Crystal	Case	Method	Dipole moment (1.4 Å apart) [D]	Dipole moment (1.5 Å apart) [D]	Dipole moment (1.6 Å apart) [D]	Dipole moment (1.8 Å apart) [D]	Dipole moment (2 Å apart) [D]	Dipole moment (2.2 Å apart) [D]
single gas-phase pair of neutral Nb and Sn atoms	lowest electronic state found, positive when Sn carries the partial positive charge	scalar-relativistic r2SCAN	-2.42	-2.43	-2.30	-1.34	-1.96	-2.40